DFT results

- I4/mmm WSi2 (101) contact to F-43m TaRuSb (110): r²SCAN+rVV10 with HSE06 band edges (remark: this method failed a lab check: a barrier's change between two metals on one substrate) barrier height Φ_Bn 0.46 eV, barrier height Φ_Bp 0.79 eV
- P4_2/mnm FeGa3 (101)/P6_3/mmc LiO (10-12) heterojunction: r²SCAN+rVV10 with HSE06 band edges valence band offset ΔE_v (positive if lower in the substrate) 2.09 eV, conduction band offset ΔE_c (positive if lower in the substrate) -1.35 eV
- IrSi in contact with 6H-SiC (000-1): r²SCAN with HSE06 band edges (remark: this method failed its lab check) barrier height Φ_Bn 1.91 eV, barrier height Φ_Bp 1.00 eV
- a-Sn0.6Hf0.4O2 deposited on 4H-SiC: dielectric-dependent PBE0 (remark: a learned potential made the glass) theoretical energy gap of the insulator 4.153 eV
- monolayer BiI3 stacked on monolayer GeSe: HSE06 with r²SCAN's spin-orbit shift theoretical energy gap of the bottom layer 1.819 eV, theoretical energy gap of the top layer 2.164 eV
- P-62m Pd2Si (0001) contact to Fm-3m RbCl (100): r²SCAN+rVV10 with HSE06 band edges (remark: this method failed a lab check: a barrier's change between two metals on one substrate) barrier height Φ_Bn 2.40 eV, barrier height Φ_Bp 3.90 eV
- P-3m1 Ta2C(01-11) on R-3m KBiS2(10-14): r²SCAN+rVV10 (remark: this method failed a lab check: work of separation) interface separation energy 2.07 J/m2
- R3m BaTiO3 (11-20)/Pm-3m BaSnO3 (110) heterojunction: r²SCAN+rVV10 with HSE06 band edges valence band offset ΔE_v (positive if lower in the substrate) 0.19 eV, conduction band offset ΔE_c (positive if lower in the substrate) 1.27 eV
- Fm-3m HfO2 (110)/P4_2/mnm GeO2 (110) interface: r²SCAN+rVV10 interface separation energy 1.51 J/m2, minimum interfacial distance 1.74 Å, interface dipole barrier -1.87 eV
- Pm-3m SrHg (110)/P-31m Ta2N (10-10) interface: r²SCAN+rVV10 interface separation energy 2.15 J/m2, minimum interfacial distance 2.68 Å, Φ(film) − Φ(substrate) -1.27 eV
- interfacial H interstitial, PtSi(110) on Si(111), at a coverage of 1.3 × 10¹⁴ atoms cm⁻²: DFT (r2SCAN) (remark: another sort of site lies lower; a lone dopant may differ; an idealized interface; this method failed its lab check) energy of an interstitial in bulk Si relative to the main interface site 1.41 eV, ΔE (main interface site → interfacial interstitial site) 0.00 eV, site preference energy for Pt substitution in the interface, measured from the main interface site -0.13 eV, energy change on moving from the main interface site to an interstitial site in the interior of PtSi 1.15 eV, substitutional impurity energy on the silicon site in the bulk region of PtSi, referenced to the principal interface site 0.73 eV, substitutional impurity energy on the platinum site in the bulk region of PtSi, referenced to the principal interface site 0.78 eV
- Sn on InAs(001): DFT (r2SCAN) interface energy E_int 0.18 J/m2